Relaxed structures from a DFT study of these cases:
- a layer of atomic O on the Al-terminated RuAl(100) surface; 9.8 O atoms/nm²
- subsurface interstitial O under the Al-terminated RuAl(100) surface
- inward diffusion of O at the Al-terminated RuAl(100) surface
- outward diffusion of O at the Al-terminated RuAl(100) surface
- the transition state for diffusion of O into the Al-terminated RuAl(100) surface

They can include metastable forms, forms that only their symmetry keeps from distorting, and reference structures, such as a clean host or a free molecule. Many lattices were held, and may come from another functional. Learned potentials proposed many of the starting structures, and made any amorphous part.

A slab (40 Al, 7 O and 32 Ru atoms), relaxed in rev-vdW-DF2 with the first 24 atoms held:
79
Lattice="8.4615 0 0 0 8.4615 0 0 0 25.5" pbc="T T F"
Al 0 0 5.5
Al 4.231 0 5.5
Al 2.115 2.115 5.5
Al 6.346 2.115 5.5
Al 0 4.231 5.5
Al 4.231 4.231 5.5
Al 2.115 6.346 5.5
Al 6.346 6.346 5.5
Ru 2.115 0 6.996
Ru 6.346 0 6.996
Ru 0 2.115 6.996
Ru 4.231 2.115 6.996
Ru 2.115 4.231 6.996
Ru 6.346 4.231 6.996
Ru 0 6.346 6.996
Ru 4.231 6.346 6.996
Al 0 0 8.492
Al 4.231 0 8.492
Al 2.115 2.115 8.492
Al 6.346 2.115 8.492
Al 0 4.231 8.492
Al 4.231 4.231 8.492
Al 2.115 6.346 8.492
Al 6.346 6.346 8.492
Ru 2.114 0 9.991
Ru 6.348 0.003 9.989
Ru 0.001 2.11 9.987
Ru 4.229 2.116 9.99
Ru 2.116 4.23 9.987
Ru 6.342 4.234 9.992
Ru 0 6.347 9.991
Ru 4.234 6.344 9.998
Al 4.227 0 11.467
Al 2.113 2.111 11.475
Al 6.346 2.129 11.466
Al 4.224 4.225 11.478
Al 8.455 4.22 11.461
Al 2.121 6.348 11.469
Al 6.354 6.358 11.475
Al 0.003 8.455 11.48
Ru 6.339 0.026 12.949
Ru 4.235 2.107 12.966
Ru 8.453 2.118 12.969
Ru 2.089 4.237 12.971
Ru 6.349 4.251 12.964
Ru 0.024 6.313 12.973
Ru 4.231 6.347 12.977
Ru 2.121 8.445 12.977
Al 2.111 2.127 14.425
Al 6.355 2.157 14.433
Al 4.159 4.239 14.392
Al 6.38 6.437 14.393
Al 0.001 8.401 14.413
Al 0.002 4.196 14.493
Al 2.124 6.305 14.503
Al 4.217 8.43 14.455
Ru 2.124 0.017 15.881
Ru 6.317 0.075 15.856
Ru 8.457 1.972 15.899
Ru 4.233 2.128 15.872
Ru 6.199 4.358 15.866
Ru 4.441 6.271 16.019
Ru 8.39 6.363 16.023
Ru 2.163 4.174 16.105
Al 0.038 4.147 17.233
Al 2.094 6.308 17.279
Al 1.978 2.004 17.497
Al 6.561 2.397 17.483
Al 4.461 0.415 17.682
Al 4.001 3.91 17.734
O 3.325 7.515 17.796
Al 7.826 8.174 17.926
O 0.56 1.058 18.101
O 6.21 0.733 18.226
O 3.627 1.988 18.318
Al 6.413 5.326 18.507
O 7.355 3.737 18.6
O 7.429 6.704 18.82
O 4.79 4.885 18.939

A slab (40 Al, 7 O and 32 Ru atoms), relaxed in rev-vdW-DF2 with the first 24 atoms held:
79
Lattice="8.4615 0 0 0 8.4615 0 0 0 25.5" pbc="T T F"
Al 0 0 5.5
Al 4.231 0 5.5
Al 2.115 2.115 5.5
Al 6.346 2.115 5.5
Al 0 4.231 5.5
Al 4.231 4.231 5.5
Al 2.115 6.346 5.5
Al 6.346 6.346 5.5
Ru 2.115 0 6.996
Ru 6.346 0 6.996
Ru 0 2.115 6.996
Ru 4.231 2.115 6.996
Ru 2.115 4.231 6.996
Ru 6.346 4.231 6.996
Ru 0 6.346 6.996
Ru 4.231 6.346 6.996
Al 0 0 8.492
Al 4.231 0 8.492
Al 2.115 2.115 8.492
Al 6.346 2.115 8.492
Al 0 4.231 8.492
Al 4.231 4.231 8.492
Al 2.115 6.346 8.492
Al 6.346 6.346 8.492
Ru 2.116 0 9.991
Ru 6.347 0.001 9.992
Ru 0 2.115 9.992
Ru 4.233 2.116 9.992
Ru 2.112 4.228 9.991
Ru 6.347 4.232 9.991
Ru 0.001 6.349 9.992
Ru 4.23 6.345 9.991
Al 0.002 0.003 11.482
Al 2.117 2.11 11.48
Al 6.35 2.117 11.482
Al 4.231 4.229 11.48
Al 8.456 4.233 11.48
Al 2.114 6.346 11.48
Al 6.344 6.346 11.478
Al 4.23 8.459 11.478
Ru 6.351 0.005 12.972
Ru 0.016 2.132 12.984
Ru 4.225 2.104 12.976
Ru 2.117 4.232 12.973
Ru 6.337 4.227 12.979
Ru 4.232 6.348 12.978
Ru 8.451 6.34 12.976
Ru 2.112 8.452 12.979
Al 0 0.023 14.433
Al 6.369 2.115 14.433
Al 4.213 4.232 14.447
Al 2.117 6.328 14.447
Al 2.123 2.118 14.464
Al 0.003 4.238 14.464
Al 6.334 6.352 14.452
Al 4.237 8.45 14.452
Ru 6.358 0.011 15.925
Ru 4.296 2.109 15.898
Ru 6.31 4.237 15.916
Ru 4.211 6.327 15.95
Ru 8.455 6.412 15.898
Ru 2.121 8.425 15.916
Ru 8.458 2.112 15.959
Ru 2.102 4.216 16.056
Al 2.194 2.088 17.313
Al 8.434 4.31 17.313
Al 0.005 0.037 17.526
Al 6.384 2.12 17.526
Al 4.174 4.22 17.548
Al 2.107 6.288 17.548
Al 6.333 6.362 17.478
Al 4.247 8.45 17.478
O 2.682 0.573 18.184
O 4.835 2.681 18.236
O 6.919 4.797 18.184
O 0.567 6.95 18.236
O 5.831 7.947 18.214
O 7.941 1.594 18.287
O 3.728 5.841 18.281

A slab (40 Al, 7 O and 32 Ru atoms), relaxed in rev-vdW-DF2 with the first 24 atoms held:
79
Lattice="8.4615 0 0 0 8.4615 0 0 0 25.5" pbc="T T F"
Al 0 0 5.5
Al 4.231 0 5.5
Al 2.115 2.115 5.5
Al 6.346 2.115 5.5
Al 0 4.231 5.5
Al 4.231 4.231 5.5
Al 2.115 6.346 5.5
Al 6.346 6.346 5.5
Ru 2.115 0 6.996
Ru 6.346 0 6.996
Ru 0 2.115 6.996
Ru 4.231 2.115 6.996
Ru 2.115 4.231 6.996
Ru 6.346 4.231 6.996
Ru 0 6.346 6.996
Ru 4.231 6.346 6.996
Al 0 0 8.492
Al 4.231 0 8.492
Al 2.115 2.115 8.492
Al 6.346 2.115 8.492
Al 0 4.231 8.492
Al 4.231 4.231 8.492
Al 2.115 6.346 8.492
Al 6.346 6.346 8.492
Ru 2.114 0 9.99
Ru 4.234 2.118 9.998
Ru 8.461 2.115 9.991
Ru 2.116 4.232 9.987
Ru 6.342 4.228 9.991
Ru 4.229 6.346 9.99
Ru 0 6.352 9.987
Ru 6.347 8.459 9.989
Al 0.003 0.008 11.48
Al 4.227 0.001 11.467
Al 2.12 2.115 11.469
Al 6.353 2.104 11.474
Al 4.224 4.238 11.478
Al 8.454 4.243 11.461
Al 6.346 6.332 11.466
Al 2.113 6.352 11.474
Ru 6.338 8.436 12.949
Ru 2.12 0.019 12.977
Ru 4.229 2.115 12.976
Ru 0.022 2.151 12.974
Ru 2.087 4.227 12.97
Ru 6.349 4.212 12.964
Ru 8.454 6.346 12.97
Ru 4.234 6.357 12.965
Al -0.001 0.064 14.413
Al 6.378 2.025 14.394
Al 4.156 4.225 14.391
Al 2.111 6.336 14.425
Al 6.354 6.304 14.434
Al 4.218 0.032 14.456
Al 2.123 2.16 14.502
Al 0.001 4.269 14.493
Ru 6.195 4.104 15.867
Ru 4.231 6.335 15.873
Ru 8.458 6.494 15.899
Ru 2.124 8.447 15.879
Ru 6.317 8.385 15.856
Ru 8.389 2.102 16.024
Ru 4.439 2.194 16.018
Ru 2.162 4.291 16.106
Al 0.038 4.323 17.232
Al 2.094 2.157 17.277
Al 6.559 6.068 17.481
Al 1.98 6.46 17.496
Al 3.999 4.554 17.737
Al 4.462 8.052 17.68
O 3.321 0.947 17.793
Al 7.824 0.291 17.924
O 0.565 7.412 18.097
O 6.211 7.734 18.227
O 3.629 6.479 18.316
Al 6.416 3.145 18.507
O 7.357 4.732 18.603
O 7.436 1.767 18.81
O 4.792 3.58 18.942

A slab (40 Al, 7 O and 32 Ru atoms), relaxed in rev-vdW-DF2 with the first 24 atoms held:
79
Lattice="8.4615 0 0 0 8.4615 0 0 0 25.5" pbc="T T F"
Al 0 0 5.5
Al 4.231 0 5.5
Al 2.115 2.115 5.5
Al 6.346 2.115 5.5
Al 0 4.231 5.5
Al 4.231 4.231 5.5
Al 2.115 6.346 5.5
Al 6.346 6.346 5.5
Ru 2.115 0 6.996
Ru 6.346 0 6.996
Ru 0 2.115 6.996
Ru 4.231 2.115 6.996
Ru 2.115 4.231 6.996
Ru 6.346 4.231 6.996
Ru 0 6.346 6.996
Ru 4.231 6.346 6.996
Al 0 0 8.492
Al 4.231 0 8.492
Al 2.115 2.115 8.492
Al 6.346 2.115 8.492
Al 0 4.231 8.492
Al 4.231 4.231 8.492
Al 2.115 6.346 8.492
Al 6.346 6.346 8.492
Ru 2.116 0.001 9.99
Ru 6.347 0 9.99
Ru 0.002 2.114 9.992
Ru 4.235 2.116 9.993
Ru 2.114 4.229 9.991
Ru 6.347 4.231 9.993
Ru 4.228 6.346 9.989
Ru 8.46 6.349 9.991
Al 0.002 0.002 11.478
Al 4.227 0 11.473
Al 2.121 2.115 11.477
Al 6.352 2.116 11.477
Al 4.226 4.231 11.476
Al 8.461 4.234 11.477
Al 2.106 6.346 11.476
Al 6.339 6.342 11.473
Ru 2.113 0.002 12.969
Ru 6.344 0.001 12.954
Ru 0.022 2.134 12.978
Ru 4.231 2.112 12.977
Ru 2.116 4.231 12.987
Ru 6.337 4.223 12.969
Ru 4.211 6.348 12.97
Ru 8.45 6.339 12.977
Al 0.019 0.037 14.406
Al 6.388 2.087 14.415
Al 4.207 4.237 14.443
Al 6.3 6.352 14.398
Al 4.215 8.455 14.443
Al 2.131 2.138 14.489
Al 0.041 4.221 14.465
Al 2.117 6.329 14.459
Ru 6.342 4.244 15.834
Ru 6.362 8.409 15.833
Ru 4.376 2.122 15.919
Ru 8.364 6.428 15.895
Ru 2.118 8.45 15.881
Ru 8.421 2.071 16.021
Ru 4.214 6.343 15.988
Ru 2.169 4.223 16.136
Al 0.077 4.335 17.233
Al 2.193 2.013 17.319
Al 4.428 0.005 17.449
Al 1.986 6.438 17.352
Al 4.123 4.144 17.588
Al 6.274 6.08 17.711
Al 7.978 0.013 17.78
Al 6.549 2.683 17.92
O 2.836 0.515 18.145
O 0.476 7.022 18.194
O 6.193 7.893 18.156
O 4.836 2.651 18.324
O 7.105 4.456 18.341
O 4.599 5.716 18.272
O 7.905 1.661 18.435

A slab (40 Al, 7 O and 32 Ru atoms), relaxed in rev-vdW-DF2 with the first 24 atoms held:
79
Lattice="8.4615 0 0 0 8.4615 0 0 0 25.5" pbc="T T F"
Al 0 0 5.5
Al 4.231 0 5.5
Al 2.115 2.115 5.5
Al 6.346 2.115 5.5
Al 0 4.231 5.5
Al 4.231 4.231 5.5
Al 2.115 6.346 5.5
Al 6.346 6.346 5.5
Ru 2.115 0 6.996
Ru 6.346 0 6.996
Ru 0 2.115 6.996
Ru 4.231 2.115 6.996
Ru 2.115 4.231 6.996
Ru 6.346 4.231 6.996
Ru 0 6.346 6.996
Ru 4.231 6.346 6.996
Al 0 0 8.492
Al 4.231 0 8.492
Al 2.115 2.115 8.492
Al 6.346 2.115 8.492
Al 0 4.231 8.492
Al 4.231 4.231 8.492
Al 2.115 6.346 8.492
Al 6.346 6.346 8.492
Ru 2.117 0 9.991
Ru 6.346 0 9.99
Ru 0.001 2.117 9.991
Ru 4.233 2.115 9.992
Ru 2.113 4.229 9.992
Ru 6.349 4.232 9.992
Ru 4.228 6.346 9.991
Ru 8.46 6.346 9.992
Al 0.004 0.004 11.477
Al 2.12 2.11 11.481
Al 6.351 2.117 11.478
Al 4.227 4.227 11.477
Al 8.457 4.232 11.481
Al 2.11 6.346 11.478
Al 6.342 6.345 11.481
Al 4.229 8.46 11.481
Ru 6.354 0.008 12.961
Ru 0.02 2.13 12.977
Ru 4.232 2.115 12.979
Ru 2.111 4.233 12.983
Ru 6.334 4.222 12.976
Ru 4.214 6.336 12.98
Ru 8.46 6.34 12.978
Ru 2.108 8.451 12.978
Al 8.458 0.011 14.432
Al 6.365 2.106 14.446
Al 6.32 6.37 14.406
Al 4.26 8.441 14.431
Al 2.142 2.146 14.46
Al 4.185 4.226 14.475
Al 0.013 4.253 14.474
Al 2.12 6.299 14.483
Ru 0.023 2.142 15.874
Ru 4.302 2.068 15.897
Ru 6.323 4.28 15.892
Ru 8.393 6.377 15.884
Ru 2.142 8.439 15.871
Ru 6.354 8.417 15.948
Ru 4.211 6.371 16.002
Ru 2.133 4.216 16.234
Al 2.19 2.013 17.343
Al 8.435 0.174 17.397
Al 1.922 6.416 17.39
Al 6.444 2.151 17.458
Al 0.004 4.141 17.484
Al 4.193 3.993 17.575
O 5.278 5.388 17.623
Al 4.345 8.424 17.569
Al 6.838 6.259 18.093
O 2.731 0.507 18.214
O 8.048 1.745 18.237
O 0.283 7.054 18.167
O 5.991 7.902 18.233
O 4.881 2.465 18.267
O 7.567 4.799 18.815

A slab (40 Al, 7 O and 32 Ru atoms), relaxed in rev-vdW-DF2 with the first 24 atoms held:
79
Lattice="8.4615 0 0 0 8.4615 0 0 0 25.5" pbc="T T F"
Al 0 0 5.5
Al 4.231 0 5.5
Al 2.115 2.115 5.5
Al 6.346 2.115 5.5
Al 0 4.231 5.5
Al 4.231 4.231 5.5
Al 2.115 6.346 5.5
Al 6.346 6.346 5.5
Ru 2.115 0 6.996
Ru 6.346 0 6.996
Ru 0 2.115 6.996
Ru 4.231 2.115 6.996
Ru 2.115 4.231 6.996
Ru 6.346 4.231 6.996
Ru 0 6.346 6.996
Ru 4.231 6.346 6.996
Al 0 0 8.492
Al 4.231 0 8.492
Al 2.115 2.115 8.492
Al 6.346 2.115 8.492
Al 0 4.231 8.492
Al 4.231 4.231 8.492
Al 2.115 6.346 8.492
Al 6.346 6.346 8.492
Ru 2.114 -0.001 9.987
Ru 6.346 0.003 9.993
Ru 0 2.114 9.994
Ru 4.235 2.116 9.992
Ru 2.113 4.228 9.989
Ru 6.345 4.231 9.985
Ru 0.002 6.348 9.992
Ru 4.23 6.344 9.992
Al 0 0 11.478
Al 2.122 2.107 11.473
Al 6.35 2.124 11.479
Al 4.228 4.225 11.476
Al 8.449 4.233 11.472
Al 2.117 6.349 11.476
Al 6.348 6.348 11.47
Al 4.22 8.458 11.473
Ru 6.34 0.006 12.957
Ru 0.022 2.128 12.976
Ru 4.226 2.103 12.974
Ru 2.099 4.223 12.957
Ru 6.34 4.241 12.964
Ru 4.235 6.343 12.968
Ru 8.461 6.339 12.975
Ru 2.105 8.459 12.973
Al 8.441 0.018 14.419
Al 6.396 2.146 14.401
Al 4.175 4.207 14.42
Al 2.127 6.323 14.427
Al 6.364 6.358 14.434
Al 4.214 8.443 14.433
Al 2.126 2.116 14.478
Al 0.004 4.217 14.481
Ru 6.301 0.035 15.813
Ru 6.274 4.285 15.821
Ru 2.091 8.429 15.859
Ru 4.381 2.126 15.952
Ru 2.054 4.233 15.982
Ru 4.213 6.279 15.962
Ru 0.05 6.451 15.974
Ru 8.401 2.026 16.059
Al 2.242 2.168 17.244
Al 8.297 4.275 17.262
Al 6.356 6.532 17.391
Al 4.097 8.439 17.386
Al 2.34 5.879 17.731
Al 4.896 4.072 17.919
Al 6.52 1.359 17.991
Al 0.766 8.337 18.048
O 6.65 4.846 18.134
O 2.496 0.612 18.243
O 5.724 8.124 18.236
O 5.171 2.406 18.441
O 3.922 5.454 18.449
O 0.966 6.657 18.536
O 8.156 1.148 18.59

A slab (40 Al, 7 O and 32 Ru atoms), relaxed in rev-vdW-DF2 with the first 24 atoms held:
79
Lattice="8.4615 0 0 0 8.4615 0 0 0 25.5" pbc="T T F"
Al 0 0 5.5
Al 4.231 0 5.5
Al 2.115 2.115 5.5
Al 6.346 2.115 5.5
Al 0 4.231 5.5
Al 4.231 4.231 5.5
Al 2.115 6.346 5.5
Al 6.346 6.346 5.5
Ru 2.115 0 6.996
Ru 6.346 0 6.996
Ru 0 2.115 6.996
Ru 4.231 2.115 6.996
Ru 2.115 4.231 6.996
Ru 6.346 4.231 6.996
Ru 0 6.346 6.996
Ru 4.231 6.346 6.996
Al 0 0 8.492
Al 4.231 0 8.492
Al 2.115 2.115 8.492
Al 6.346 2.115 8.492
Al 0 4.231 8.492
Al 4.231 4.231 8.492
Al 2.115 6.346 8.492
Al 6.346 6.346 8.492
Ru 2.117 0 9.992
Ru 6.345 0.004 9.99
Ru 4.235 2.113 9.99
Ru 8.46 2.117 9.992
Ru 2.114 4.231 9.985
Ru 6.348 4.231 9.99
Ru 0.002 6.346 9.992
Ru 4.227 6.342 9.984
Al 0.009 0.004 11.47
Al 2.126 2.12 11.478
Al 6.34 2.117 11.483
Al 0.004 4.234 11.478
Al 4.225 4.213 11.478
Al 2.106 6.342 11.478
Al 6.336 6.346 11.463
Al 4.233 8.46 11.476
Ru 0.015 2.132 12.961
Ru 4.221 2.1 12.991
Ru 2.121 4.231 12.991
Ru 6.34 4.238 12.963
Ru 4.219 6.33 12.958
Ru 8.439 6.347 12.976
Ru 2.123 8.458 12.968
Ru 6.355 8.455 12.968
Al 0.038 0.076 14.394
Al 6.392 2.164 14.422
Al 6.276 6.319 14.441
Al 2.106 2.139 14.483
Al 0.008 4.173 14.472
Al 4.216 4.227 14.479
Al 2.167 6.342 14.46
Al 4.227 8.399 14.45
Ru 6.394 0.027 15.829
Ru 0.027 6.398 15.777
Ru 2.098 -0.001 15.885
Ru 4.351 2.006 15.917
Ru 6.344 4.291 15.889
Ru 8.37 2.061 16.07
Ru 2.095 4.242 16.092
Ru 4.235 6.33 16.137
Al 2.146 2.183 17.246
Al 8.363 4.348 17.349
O 7.592 7.504 17.328
Al 4.33 4.128 17.382
Al 2.116 6.239 17.485
Al 3.982 8.408 17.591
Al 6.109 6.585 17.797
Al 6.309 1.409 18.039
O 4.994 2.622 18.146
O 6.862 4.961 18.151
Al 0.571 8.369 18.157
O 2.364 0.719 18.255
O 8.047 1.408 18.44
O 5.466 8.303 18.633
O 1.241 6.877 18.848

A slab (40 Al, 7 O and 32 Ru atoms), relaxed in rev-vdW-DF2 with the first 24 atoms held:
79
Lattice="8.4615 0 0 0 8.4615 0 0 0 25.5" pbc="T T F"
Al 0 0 5.5
Al 4.231 0 5.5
Al 2.115 2.115 5.5
Al 6.346 2.115 5.5
Al 0 4.231 5.5
Al 4.231 4.231 5.5
Al 2.115 6.346 5.5
Al 6.346 6.346 5.5
Ru 2.115 0 6.996
Ru 6.346 0 6.996
Ru 0 2.115 6.996
Ru 4.231 2.115 6.996
Ru 2.115 4.231 6.996
Ru 6.346 4.231 6.996
Ru 0 6.346 6.996
Ru 4.231 6.346 6.996
Al 0 0 8.492
Al 4.231 0 8.492
Al 2.115 2.115 8.492
Al 6.346 2.115 8.492
Al 0 4.231 8.492
Al 4.231 4.231 8.492
Al 2.115 6.346 8.492
Al 6.346 6.346 8.492
Ru 2.116 0 9.993
Ru 0.001 2.116 9.992
Ru 4.234 2.115 9.989
Ru 2.116 4.23 9.991
Ru 6.347 4.23 9.992
Ru 4.228 6.347 9.989
Ru 8.46 6.347 9.993
Ru 6.346 8.459 9.99
Al 4.23 0.003 11.47
Al 8.461 0.005 11.471
Al 2.118 2.116 11.474
Al 6.356 2.114 11.477
Al 0 4.229 11.48
Al 4.234 4.23 11.473
Al 2.109 6.337 11.474
Al 6.339 6.334 11.473
Ru 0.019 2.125 12.989
Ru 4.236 2.131 12.966
Ru 2.114 4.227 12.988
Ru 6.354 4.215 12.983
Ru 4.224 6.335 12.96
Ru 8.443 6.342 12.973
Ru 2.102 8.452 12.957
Ru 6.358 8.451 12.951
Al 4.257 0.023 14.341
Al 8.438 0.002 14.428
Al 6.381 2.121 14.444
Al 2.124 2.151 14.448
Al 2.022 6.308 14.422
Al 6.36 6.293 14.447
Al 0.007 4.247 14.488
Al 4.242 4.238 14.465
Ru 4.143 6.444 15.786
Ru 2.141 8.424 15.815
Ru 6.304 8.384 15.844
Ru 4.301 2.04 15.88
Ru 8.435 2.03 15.996
Ru 6.334 4.235 15.999
Ru 8.426 6.492 16.051
Ru 2.249 4.299 16.155
Al 2.145 2.174 17.189
Al 0.029 4.252 17.163
Al 4.354 3.91 17.604
Al 2.192 6.281 17.586
Al 6.486 1.615 17.727
Al 5.701 6.56 17.697
Al 4.042 0.348 17.938
Al 0.653 0.187 18.051
O 3.787 6.978 18.143
O 4.806 2.167 18.242
O 5.864 8.323 18.184
O 5.69 4.89 18.281
O 0.745 6.935 18.417
O 2.342 0.901 18.474
O 8.06 1.518 18.523

A slab (40 Al, 7 O and 32 Ru atoms), relaxed in rev-vdW-DF2 with the first 24 atoms held:
79
Lattice="8.4615 0 0 0 8.4615 0 0 0 25.5" pbc="T T F"
Al 0 0 5.5
Al 4.231 0 5.5
Al 2.115 2.115 5.5
Al 6.346 2.115 5.5
Al 0 4.231 5.5
Al 4.231 4.231 5.5
Al 2.115 6.346 5.5
Al 6.346 6.346 5.5
Ru 2.115 0 6.996
Ru 6.346 0 6.996
Ru 0 2.115 6.996
Ru 4.231 2.115 6.996
Ru 2.115 4.231 6.996
Ru 6.346 4.231 6.996
Ru 0 6.346 6.996
Ru 4.231 6.346 6.996
Al 0 0 8.492
Al 4.231 0 8.492
Al 2.115 2.115 8.492
Al 6.346 2.115 8.492
Al 0 4.231 8.492
Al 4.231 4.231 8.492
Al 2.115 6.346 8.492
Al 6.346 6.346 8.492
Ru 6.345 0 9.99
Ru 0.002 2.113 9.99
Ru 4.237 2.117 9.988
Ru 2.117 4.233 9.987
Ru 6.347 4.23 9.992
Ru 0 6.348 9.996
Ru 4.229 6.347 9.99
Ru 2.112 8.459 9.994
Al 4.222 0.004 11.471
Al 2.133 2.118 11.464
Al 6.359 2.114 11.478
Al 0.001 4.231 11.47
Al 4.234 4.236 11.478
Al 2.112 6.345 11.478
Al 6.341 6.343 11.472
Al 8.45 8.46 11.477
Ru 2.099 0.008 12.964
Ru 0.043 2.123 12.969
Ru 4.242 2.117 12.968
Ru 2.108 4.229 12.976
Ru 6.364 4.235 12.975
Ru 8.455 6.335 12.982
Ru 4.217 6.36 12.972
Ru 6.326 8.45 12.96
Al 4.196 0.003 14.446
Al 6.423 2.112 14.396
Al 4.227 4.265 14.432
Al 2.107 6.312 14.447
Al 8.388 8.453 14.421
Al 2.175 2.159 14.463
Al 0.024 4.213 14.5
Al 6.311 6.315 14.457
Ru 2.021 8.453 15.847
Ru 4.389 2.137 15.892
Ru 6.321 4.17 15.924
Ru 8.423 6.424 15.929
Ru 6.281 8.451 15.856
Ru 0.021 2.015 16.004
Ru 4.214 6.371 15.976
Ru 2.188 4.27 16.095
Al 2.248 2.172 17.242
Al 0.071 4.139 17.286
Al 2.067 6.326 17.427
Al 3.983 0.173 17.469
Al 4.277 4.221 17.549
Al 6.105 6.664 17.687
O 7.419 5.465 17.757
Al 6.73 1.543 17.91
O 5.444 2.86 17.891
O 5.678 8.433 18.208
O 4.64 5.809 18.282
Al 1.039 0.17 18.648
O 2.66 1.028 18.61
O 1.432 6.974 18.917
O 8.107 1.145 18.953

A slab (40 Al, 7 O and 32 Ru atoms), relaxed in rev-vdW-DF2 with the first 24 atoms held:
79
Lattice="8.4615 0 0 0 8.4615 0 0 0 25.5" pbc="T T F"
Al 0 0 5.5
Al 4.231 0 5.5
Al 2.115 2.115 5.5
Al 6.346 2.115 5.5
Al 0 4.231 5.5
Al 4.231 4.231 5.5
Al 2.115 6.346 5.5
Al 6.346 6.346 5.5
Ru 2.115 0 6.996
Ru 6.346 0 6.996
Ru 0 2.115 6.996
Ru 4.231 2.115 6.996
Ru 2.115 4.231 6.996
Ru 6.346 4.231 6.996
Ru 0 6.346 6.996
Ru 4.231 6.346 6.996
Al 0 0 8.492
Al 4.231 0 8.492
Al 2.115 2.115 8.492
Al 6.346 2.115 8.492
Al 0 4.231 8.492
Al 4.231 4.231 8.492
Al 2.115 6.346 8.492
Al 6.346 6.346 8.492
Ru 2.113 0.001 9.995
Ru 0.001 2.116 9.991
Ru 4.232 2.115 9.99
Ru 2.115 4.234 9.985
Ru 6.35 4.23 9.991
Ru 0 6.346 9.991
Ru 4.232 6.347 9.989
Ru 6.342 8.46 9.993
Al 2.121 2.13 11.468
Al 6.358 2.11 11.474
Al 0.01 4.232 11.478
Al 4.229 4.238 11.468
Al 2.119 6.344 11.476
Al 6.351 6.342 11.476
Al 4.224 8.46 11.473
Al 8.445 8.46 11.469
Ru 2.071 0.015 12.955
Ru 0.03 2.114 12.984
Ru 4.232 2.128 12.953
Ru 2.122 4.237 12.988
Ru 6.354 4.223 12.958
Ru 0.018 6.349 12.983
Ru 4.229 6.343 12.968
Ru 6.345 8.451 12.969
Al 4.139 0.007 14.338
Al 6.408 2.138 14.395
Al 6.388 6.26 14.419
Al 2.12 2.155 14.479
Al 0.015 4.225 14.469
Al 4.238 4.243 14.452
Al 2.102 6.344 14.467
Al 8.421 8.458 14.466
Ru 6.121 8.437 15.79
Ru 2.122 0.039 15.905
Ru 4.348 2.061 15.876
Ru 6.338 4.134 15.945
Ru 4.342 6.413 15.918
Ru 8.435 1.991 16.042
Ru 8.392 6.459 16.019
Ru 2.21 4.261 16.067
Al 0.023 4.254 17.143
Al 2.201 6.33 17.274
Al 2.165 2.243 17.355
Al 4.26 4.317 17.545
Al 6.408 1.515 17.789
O 5.483 3.038 17.807
Al 6.132 6.909 17.897
Al 0.468 8.261 18.018
Al 3.588 0.197 18.206
O 4.777 5.844 18.31
O 7.84 6.875 18.342
O 8.076 1.317 18.387
O 5.396 0.087 18.468
O 2.132 7.547 18.62
O 2.913 1.692 18.823

A slab (40 Al, 7 O and 32 Ru atoms), relaxed in rev-vdW-DF2 with the first 24 atoms held:
79
Lattice="8.4615 0 0 0 8.4615 0 0 0 25.5" pbc="T T F"
Al 0 0 5.5
Al 4.231 0 5.5
Al 2.115 2.115 5.5
Al 6.346 2.115 5.5
Al 0 4.231 5.5
Al 4.231 4.231 5.5
Al 2.115 6.346 5.5
Al 6.346 6.346 5.5
Ru 2.115 0 6.996
Ru 6.346 0 6.996
Ru 0 2.115 6.996
Ru 4.231 2.115 6.996
Ru 2.115 4.231 6.996
Ru 6.346 4.231 6.996
Ru 0 6.346 6.996
Ru 4.231 6.346 6.996
Al 0 0 8.492
Al 4.231 0 8.492
Al 2.115 2.115 8.492
Al 6.346 2.115 8.492
Al 0 4.231 8.492
Al 4.231 4.231 8.492
Al 2.115 6.346 8.492
Al 6.346 6.346 8.492
Ru 2.112 0 9.992
Ru 6.345 0.003 9.987
Ru 0.002 2.113 9.99
Ru 4.235 2.115 9.988
Ru 2.115 4.231 9.988
Ru 6.343 4.232 9.988
Ru 0.002 6.347 9.99
Ru 4.232 6.344 9.992
Al 4.222 0 11.469
Al 8.46 0.003 11.475
Al 2.123 2.109 11.471
Al 6.356 2.124 11.475
Al 4.227 4.229 11.474
Al 8.453 4.224 11.468
Al 2.12 6.347 11.472
Al 6.346 6.351 11.468
Ru 6.343 0.012 12.946
Ru 0.028 2.124 12.979
Ru 4.228 2.115 12.961
Ru 2.089 4.224 12.977
Ru 6.357 4.241 12.962
Ru 0.009 6.334 12.961
Ru 4.228 6.343 12.975
Ru 2.101 8.454 12.984
Al 4.216 0.01 14.4
Al 6.387 2.154 14.411
Al 4.176 4.197 14.415
Al 6.383 6.377 14.412
Al 8.416 8.44 14.445
Al 2.153 2.149 14.488
Al 0.017 4.228 14.498
Al 2.09 6.296 14.457
Ru 6.266 0.035 15.846
Ru 4.34 2.084 15.904
Ru 6.257 4.311 15.857
Ru 4.285 6.308 15.852
Ru 2.083 8.431 15.881
Ru 8.427 1.997 16.006
Ru 8.414 6.426 16.036
Ru 2.233 4.306 16.193
Al 8.407 4.192 17.156
Al 2.109 2.165 17.26
O 3.318 7.391 17.412
Al 6.33 6.556 17.533
Al 4.383 3.939 17.644
Al 1.918 6.265 17.705
Al 4.099 0.503 17.926
Al 6.727 1.46 17.979
O 5.03 2.223 18.206
O 5.791 8.239 18.175
O 5.493 5.17 18.255
O 2.511 1.146 18.745
Al 0.937 0.243 18.859
O 8.035 1.255 19.125
O 1.129 7.013 19.086
